First-principles data

At the a test of r2SCAN+U's magnetic order (no splitting calculated) level, orthorhombic vanadium(III) oxide (V₂O₃) (Ibca) shows a mean altermagnetic splitting in HSE06 of 0.000 eV.
According to r2SCAN, rhombohedral Co₅NbO₈ (R3̄m) has a formation energy of -1.6 eV per atom.
According to HSE06, tetragonal Tl₂MgSnTe₄ (I4̄2m) has a formation energy of -0.5 eV per atom.
According to PBE, trigonal Mn₂Ge (P3̄m1) has a formation energy of 0.0 eV per atom.